{"compound": "monoclinic Y2SbSe", "space_group": "#12", "method": "OFR2", "volume [A^3/atom]": 26.2}
{"compound": "TaW3Mo3Al", "space_group": "R3", "system": "on the lattice of TaNb3Mo3Al", "method": "hybrid DFT (HSE06)", "calculated E_gap [eV]": 0.00}
{"compound": "quartz-type GeO2", "system": "+2.25% shear strain between [1-100] and [11-20]", "measured": "unstrained GeO2 (hexagonal, quartz type, P3121): band gap = 6.6 eV", "method": "M05", "calculated E_gap [eV]": 6.52}
{"compound": "orthorhombic SnSi7", "space_group": "#38", "method": "hybrid DFT (HSE06)", "calculated E_gap [eV]": 0.76}
{"compound": "Mg3Zr4Al", "space_group": "P4/mmm", "method": "DFT (r2SCAN)", "E_f [eV/atom]": -0.04}
{"compound": "BaAgAuTe2", "space_group": "Cmme", "method": "r²SCAN+SOC", "calculated E_gap [eV]": 0.83}
{"compound": "rhombohedral InBiTe2", "space_group": "#166", "method": "PET-MAD-S 1.6 (machine-learned potential)", "E_f [eV/atom]": -0.32}
{"compound": "monoclinic BaN2", "space_group": "#15", "method": "PBEsol+SOC", "D(E) averaged from about 0.2 eV below to about 0.2 eV above E_F [states/eV per atom]": 0.480}
{"compound": "rhombohedral SrHfO3", "space_group": "#148", "system": "-1% biaxial strain in the (0001) plane", "measured": "unstrained SrHfO3 (cubic perovskite, Pm-3m): band gap = 6.1 eV", "method": "TPSSh", "calculated E_gap [eV]": 5.79}
{"compound": "tetragonal InAl3Sb4", "space_group": "#121", "method": "DD-r²SCANH", "calculated E_gap [eV]": 1.67}
{"compound": "tetragonal Mn5Al", "space_group": "#123", "method": "DFT (PBEsol)", "E_f [eV/atom]": -0.09}
{"compound": "monoclinic Sn2PtSe5S", "space_group": "#8", "method": "r²SCAN+rVV10", "volume [A^3/atom]": 24.7}
{"compound": "tetragonal Ir2PtNiAl2", "space_group": "#99", "method": "BEEF-vdW", "calculated E_gap [eV]": 0.00}
{"compound": "Ta2AlSn3", "space_group": "Fmm2", "method": "PET-OMat-S (machine-learned potential)", "G_Hill [GPa]": 41.23, "polycrystalline Young's modulus (Hill) [GPa]": 105.8, "maximum phonon frequency at Γ (simulation cell) [cm^-1]": 293.1, "Poisson's ratio (Voigt–Reuss–Hill average)": 0.283, "aggregate compressional wave velocity V_P [km s⁻¹]": 3.874, "v_t (polycrystal) [km s⁻¹]": 2.132}
{"compound": "orthorhombic MnIr2", "space_group": "#65", "system": "+3.6% uniaxial strain along [010], other dimensions held", "method": "DFT (r2SCAN)", "remark": "doubtful: two programs disagree under PBEsol", "strain-induced change in total energy [meV atom⁻¹]": 21.18, "applied uniaxial stress (σ > 0 for tension) [GPa]": 12.83}
{"compound": "rhombohedral AsAt3", "space_group": "#148", "method": "r²SCAN+D3(BJ)", "hole eff. mass (directional harmonic avg.) [m₀]": 0.831}
{"compound": "orthorhombic CdPtSn2O6", "space_group": "#65", "system": "-0.75% uniaxial strain along [001]", "method": "DFT (r2SCAN)", "lowest ω_opt(Γ) (< 0 if imaginary) [cm^-1]": 62.93}
{"compound": "tetragonal HfPdNi2Ge2", "space_group": "#99", "system": "+3% biaxial strain in the (001) plane", "method": "hybrid DFT (HSE06)", "D(E) averaged from about 0.2 eV below to about 0.2 eV above E_F [states/eV per atom]": 0.599}
{"compound": "trigonal FrLi3S2", "space_group": "#164", "system": "-1% biaxial strain in the (10-10) plane", "method": "DFT (r2SCAN)", "lattice parameter c [Å]": 6.508, "volumetric mass density [g/cm³]": 2.556, "average nearest-neighbor distance [Å]": 2.503, "shortest S nearest-neighbour distance [Å]": 2.227, "d_max from S to its first coordination shell [Å]": 2.227}
{"compound": "ZrGeSb", "space_group": "P4/nmm", "system": "+2% uniaxial strain along [001]", "method": "DFT (LDA)", "D(E) averaged from about 0.2 eV below to about 0.2 eV above E_F [states/eV per atom]": 0.352, "strain-induced change in total energy [meV atom⁻¹]": 4.926, "applied uniaxial stress (σ > 0 for tension) [GPa]": 3.741}
{"compound": "tetragonal RuAgZn2", "space_group": "#123", "system": "on the lattice of RuCuZn2", "method": "DFT (r2SCAN)", "room-temperature resistivity [μΩ-cm]": 4.7}
{"compound": "orthorhombic Fe3MnB2", "space_group": "#42", "method": "DFT (PBEsol)", "remark": "without LO-TO splitting", "highest Γ-point phonon frequency [cm^-1]": 595}
{"compound": "rhombohedral VB3", "space_group": "#166", "system": "on the lattice of WB3", "method": "DFT (r2SCAN)", "average nearest-neighbor distance [Å]": 1.874, "mean bond length between the V site and its 12 nearest neighbours [Å]": 2.333}
{"compound": "trigonal Sr2SeI2", "space_group": "#164", "system": "on the lattice of Sr2TeI2", "method": "optB88-vdW", "calculated E_gap [eV]": 3.15}
{"compound": "monoclinic SiMoO5", "space_group": "#15", "method": "DFT (r2SCAN)", "volume [A^3/atom]": 12.5}
{"compound": "rhombohedral As2Te3", "system": "-0.8% biaxial strain in the (0001) plane", "method": "DFT (LDA)", "strain-induced change in total energy [meV atom⁻¹]": 0.992, "half-trace of the in-plane stress tensor (compression negative) [GPa]": -0.737}
{"compound": "FeSi-type RuSi", "space_group": "P213", "system": "+2.25% biaxial strain in the (001) plane", "method": "WC", "strain-induced change in total energy [meV atom⁻¹]": 11.14, "half-trace of the in-plane stress tensor (compression negative) [GPa]": 6.187}
{"compound": "orthorhombic LaYBi2O4Se2", "space_group": "#38", "method": "DFT (r2SCAN)", "volume [A^3/atom]": 18.8}
{"compound": "tetragonal LaCd2HgSi", "space_group": "#107", "method": "r²SCAN+SOC", "volume [A^3/atom]": 23.2}
{"compound": "rhombohedral Cu2TeCl6", "space_group": "#148", "method": "DFT (LDA)", "E_f [eV/atom]": -0.70}
{"compound": "monoclinic Sc4SnO8", "space_group": "#12", "method": "rigid-ion Morse (force field)", "remark": "doubtful: it relaxed to a cell whose proportions differ from the given one's by over 8%", "lowest ω_opt(Γ) (< 0 if imaginary) [cm^-1]": 110.0}
{"compound": "orthorhombic MgGa2GeN4", "space_group": "#25", "method": "PET-MAD-S 1.6 (machine-learned potential)", "B_0 [GPa]": 163}